Simulation summary

Task: estimate the HSE06 result for In3AlP3As in Pmm2.
Answer: mass density 4.491 g/cm³, average nearest-neighbor distance 2.505 Å, lattice parameter along the a axis 4.122 Å, b 4.136 Å, lattice parameter c 11.70 Å and avg. NN distance at the In site (4 neighbors) 2.560 Å

Q: What does r2SCAN+D3(BJ) give for copper metastannate (CuSnO₃) in Pmma, orthorhombic?
A: The mass density is 6.651 g/cm³, the average nearest-neighbor distance is 2.008 Å, the lattice parameter along the a axis is 6.541 Å, the b is 3.543 Å and the mean interatomic distance between tin and its 4 nearest neighbouring atoms is 2.059 Å.

Q: What does r2SCAN give for AuKRbSb in P2₁/m, monoclinic?
A: The mass density is 5.134 g/cm³, the average nearest-neighbor distance is 3.128 Å, the lattice parameter along the a axis is 6.394 Å, the b is 6.730 Å, the lattice parameter c is 7.002 Å and the conventional unit cell angle β is 107.9 degrees.

Q: What does r2SCAN give for In₃Ni₂ZnMg₃ in P6̄2m, hexagonal?
A: The mass density is 6.367 g/cm³, the average nearest-neighbor distance is 2.735 Å and the avg. NN distance at the Zn site (11 neighbors) is 2.832 Å.